monoclinic Mg9In2O12 [C2/m, No. 12]; r2SCAN; formation energy per atom -2.68 eV/atom
trigonal RbSr2NF2 [P-3m1, No. 164]; r2SCAN+rVV10; crystal density 4.45 g/cm3; decomposition energy ΔEd (compound minus competing phases) 22 meV per atom; crystal binding energy relative to isolated atoms 4.27 eV/atom
hexagonal Ti5Ge4 [P63/mcm, No. 193], compare: structure; BEEF-vdW against the same structure relaxed again; BEEF-vdW excess energy over the more stable structure reported for the trial 8 meV per atom
Ti3Os4Ge [Im-3m]; PBEsol; magnetic moment 0.00 μ_B/atom
orthorhombic Ni22Ge7Se4 [Amm2, No. 38]; r2SCAN+rVV10 (remark: the magnetic order is undecided); maximum local moment m_max 0.19 Bohr magnetons; volume magnetization μ0M 0.01 T; absolute spin polarisation at the Fermi level 6 %; E(lowest non-FM order) − E(FM) 0.0 meV per magnetic atom
orthorhombic PdGaF7 [Cmcm, No. 63]; r2SCAN+rVV10; shear elastic modulus 16 GPa; Young's modulus of elasticity 41 GPa
orthorhombic RbLiO [Cmce, No. 64]; HSE06; calculated smallest direct band-gap energy Eg,dir 4.08 eV
Cs7LiPt4Br8Cl16 [Cmm2]; HSEsol; magnetic moment 0.00 μ_B/atom
trigonal Cu23O12 [P-3m1, No. 164]; r2SCAN; V/N 12.9 Å³ per atom
Be3BN3 [R3m], (11-26) surface; r2SCAN; surface energy per unit area 1.92 J/m2
trigonal TiMn2Co4Sb3 [P3m1, No. 156]; r2SCAN (remark: the magnetic order is undecided); magnetic moment 0.00 μ_B/atom
cubic BaTcO3 [Pm-3m, No. 221], (211)-oriented surface; r2SCAN; surface energy per unit area 1.48 J/m2
half-Heusler HfIrSb; HSE06; calculated smallest direct band-gap energy Eg,dir 1.69 eV
ZrNbC2 [P63/mmc], (10-11) surface; r2SCAN; work function 3.68 eV
delta′-SrSiO3 [P21/c]; r2SCAN; shear elastic modulus 45 GPa; Young's modulus of elasticity 115 GPa
rutile ZnF2 [P42/mnm], (110) surface; band alignment in G0W0 (on r2SCAN's bands); G₀W₀ ionisation potential (IP) 11.61 eV; G0W0 electron affinity of the most stable surface 3.59 eV
Nb5Se8 [P63/mmc], (0001) surface, slab: large; r2SCAN; Ead of H using r²SCAN -0.52 eV
orthorhombic HfNiB2 [Cmcm, No. 63], (101)-oriented surface, no spin; r2SCAN; work function 4.06 eV
orthorhombic Sc3CuZn2N [Imma, No. 74]; r2SCAN; crystal density 5.41 g/cm3; decomposition energy ΔEd (compound minus competing phases) 14 meV per atom; crystal binding energy relative to isolated atoms 4.26 eV/atom; density of states at the Fermi level 0.60 per eV per atom
CaB2O4-I; r2SCAN; crystal density 2.71 g/cm3; decomposition energy ΔEd (compound minus competing phases) 22 meV per atom; crystal binding energy relative to isolated atoms 6.60 eV/atom; vs lab value: density 2.7 g/cm³ (orthorhombic)
orthorhombic ZnBeGe2N4 [Pmn21, No. 31]; HSE06; formation energy per atom -0.45 eV/atom
tetragonal Ba2Nb5O9 [P4/mmm, No. 123], (100)-oriented surface; r2SCAN; surface energy per unit area 1.33 J/m2
tetragonal Ge [P-4m2, No. 115]; r2SCAN+rVV10; crystal density 5.41 g/cm3; crystal binding energy relative to isolated atoms 3.91 eV/atom; density of states at the Fermi level 0.288 per eV per atom; vs lab value: Ge (Fd-3m): density 5.33 g/cm³ (300 K, intrinsic), cohesive energy 372 kJ/mol (bulk heat of sublimation)
rhombohedral Tl4RhRu3O14 [R-3m, No. 166]; r2SCAN; magnetization allowing for noncollinear spins 0.00 T; energy of the FM state above the lowest magnetic order (collinear or noncollinear) 20 meV per magnetic atom